Simulation summary

With r²SCAN, we obtain for a Zn atom (bonded to 5 O; 3.76 Å from the defect) at an O vacancy holding one H (charge -1; as H on metal; the missing O was bonded to 1 In, 2 Ga and 1 Zn; nearest metals Zn at 1.6 Å, In at 2.0 Å, Ga at 2.3 Å, In at 3.2 Å and Ga at 3.4 Å) in low-density amorphous InGaZnO4 (5.24 g/cm³) (remark: such values missed their lab check; a learned potential made the glass; it may ionize in a larger cell; metals trap two of the electrons, and in HSE06 such forms are almost never as stable as charge +1) a ⁶⁷Zn quadrupolar coupling constant C_Q of -23.9 MHz and an electric field gradient asymmetry parameter of 0.83. Calculations on an O atom (neighbours Ga at 1.83 Å (which has 3 O), Ga at 1.87 Å (4 O), Zn at 1.89 Å (4 O); 3.31 Å from the defect) at an O vacancy (charge +1; the missing O was bonded to 3 Ga and 1 Zn; nearest metals Ga at 1.6 Å, Zn at 2.2 Å, Ga at 2.5 Å, Ga at 2.5 Å and Ga at 3.2 Å) in a-Ga-Zn-O (cation ratio Ga:Zn = 5:1) with HSE06 on r2SCAN geometries (remark: a learned potential made the glass; this form is never the stable one in HSE06) yield a local s spin magnetization inside the PAW sphere of 0.006 electrons and an on-site p spin magnetisation within the PAW radius of 0.052 electrons. Calculations on the (11-21) surface of VSi2 [P6222] (outer planes as cut: VSi2/Si/VSi/VSi2 at depths of 0.0/1.4/1.5/1.8 Å) with optB88-vdW//rev-vdW-DF2 (remark: not checked against measurements) yield a surface formation energy of 2.52 J/m^2. With transition-state theory on HSE06-D3(BJ)//r2SCAN+rVV10, we obtain for the etch step (*CH2)SiF2(CH3) + H2O(g) → *CH3 + SiF2(CH3)(OH)(g) (H2O breaking the last Si-C back bond) on α-cristobalite SiO2(101) with 4.9 single silanols per nm² (1.63 nm² cell) (remark: r2SCAN+rVV10 missed its lab check on barriers) a log base 10 of the number of barrier crossings per second per open site from the gas at 25 °C and 1 Torr of -26.2, a log base 10 of the number of barrier crossings per second per open site from the gas at 250 °C and 1 Torr of -14.4, a log base 10 of the number of barrier crossings per second per open site from the gas at 600 °C and 1 Torr of -8.0, a common logarithm of the rate coefficient in s⁻¹ for crossing the barrier from the adsorbed state at 25 °C of -26.0, a common logarithm of the rate coefficient in s⁻¹ for crossing the barrier from the adsorbed state at 250 °C of -9.7 and a common logarithm of the rate coefficient in s⁻¹ for crossing the barrier from the adsorbed state at 600 °C of -1.0. With PBEsol on r2SCAN+rVV10 geometries, we obtain for perovskite-type BaTiO3 in which calcium replaces 4 of the barium atoms in 8 formula units (zero-stress SQS, single configuration, sp. gr. Pmm2, pseudocubic c ≥ b ≥ a) (remark: this method missed its lab check) an optical dielectric constant along the a axis of 6.04, an optical dielectric constant along the b axis of 6.04 and an ε∞ (E ∥ c) of 5.28. Calculations on the reaction SiFI2* → SiFI* + I* on Si-terminated TaSi2(10-12) with rev-vdW-DF2 (remark: this method missed its lab check) yield a transition-state energy relative to the adsorbed reactant of 0.12 eV. Calculations on the reaction Ge2H6 → GeH3* + GeH3* on Ge(100)-p(2×2) (bare surface, buckled dimers) (1.28 nm² supercell, gas pressure 10 Pa) with transition-state theory on r2SCAN+rVV10 (remark: this method missed its lab check on sticking probabilities; a lower path may exist; with estimated vibrations) yield a log10 of the first-order pre-exponential factor for reaction of the adsorbed species in s⁻¹ at 250 °C of 14.2 and a common logarithm of the forward reaction rate coefficient (per second, from the adsorbed state) at 250 °C of 5.3. Calculations on Hf(HN(CH3)2)(N(CH3)2)2(NH) adsorbed on Hf/N-terminated HfN(100) with rev-vdW-DF2 (remark: this method missed its lab check; the program warned about an electronic state) yield an energy of formation from Hf(s), CH4(g), NH3(g) and H2(g) of 0.25 eV.